Computed values

Task: estimate the r2SCAN meta-GGA result for Ca2IrO4 (Pbca).
Answer: electron effective mass along a 7.4 m₀, electron effective mass along b 8.9 m₀ and effective electron mass in the c direction 22 m₀

Q: What does r²SCAN+U give for Sr2Cr3O8 (P-1)?
A: The electron m* at 14° relative to [01−1] is 2.1 m₀, the electron m* at 6° relative to [10−1] is 6.6 m₀ and the electron m* at 14° relative to [110] is 8.8 m₀.

Q: What does r²SCAN+U give for Cs2UIBr5 (I4mm)?
A: The in-plane electron effective mass m*_ab is 8.3 m₀ and the effective electron mass in the c direction is 14 m₀.

Q: What does r2SCAN meta-GGA give for CaMo2O7 (P21)?
A: The electron effective mass m* along a direction tilted 5° from the reciprocal axis a* is 7.2 m₀, the electron effective mass along b is 21 m₀ and the electron effective mass at 5° from the c axis is 33 m₀.

Q: What does r²SCAN+rVV10 give for C2H12CuN8O8 (C2/c)?
A: The effective electron mass in the c direction is 3.4 m₀, the electron effective mass along b is 23 m₀ and the effective mass of electrons normal to the (100) plane is 30 m₀.

Q: What does r2SCAN meta-GGA give for MgB2C2 (Pnnm)?
A: The electron effective mass along a is 0.33 m₀, the effective electron mass in the c direction is 0.77 m₀ and the electron effective mass along b is 2.5 m₀.

Q: What does r2SCAN meta-GGA give for CsNpV2O8 (C2/m)?
A: The electron effective mass along b is 1.6 m₀ and the electron effective mass along a is 2.6 m₀.

Q: What does r²SCAN+rVV10 give for BaSn2I6 (R-3m)?
A: The in-plane electron effective mass m*_ab is 0.29 m₀ and the effective electron mass in the c direction is 15 m₀.

Task: estimate the r²SCAN+U result for La5Mg2Mn3O15 (P-1).
Answer: conduction-band effective mass at 2° from the a axis 3.0 m₀, electron m* at 4° relative to [1−1−1] 5.3 m₀ and electron m* at 3° relative to [01−1] 8.3 m₀

Task: estimate the r2SCAN meta-GGA result for K2CaZr3O8 (R3m).
Answer: in-plane electron effective mass m*_ab 1.6 m₀ and effective electron mass in the c direction 6.4 m₀

Q: What does r2SCAN meta-GGA give for LaAc(BO3)2 (C2/c)?
A: The electron effective mass at 9° from the c axis is 1.4 m₀ and the electron mass transverse to that direction is 1.1 m₀.

Q: What does r²SCAN+U give for Zn2NiV3O8 (C2)?
A: The effective mass of electrons normal to the (100) plane is 7.4 m₀.